When a dangling bond on an In atom bonded to two P and one O, close to the interface of In-terminated InP(001) with HfO2 (0.9 Å into the InP from interface 2, the lower cation-terminated (001) face of InP against HfO2, total charge +1, reaction: In-H → bare In + H in a nearby bond) is calculated with HISS (remark: one path at one site in one model; an end point may not be fully relaxed; the path dips below its start; not checked against measurements), the energy of the initial state relative to the neutral passivated site alone and a hole at the valence edge of InP is -0.07 eV.